Calculated properties

Task: estimate the r²SCAN molecular dynamics result for the recoil ejection of W from the surface of surface obtained by adding 4.7 F atoms per nm² to bare W(110) (W launched straight out along the surface normal, E$_{recoil}$ = 11.67 eV, 10×W-W + 1×W-F bonds, 1.59 Å under the highest atom, A = 0.85 nm², T = 0 K, one run).
Answer: m(W) within the atomic spheres at t = 157.01 fs 4.33 Bohr magnetons, m(W) within the atomic spheres at t = 199.51 fs 4.39 Bohr magnetons and m(W) within the atomic spheres at t = 245.27 fs 4.50 Bohr magnetons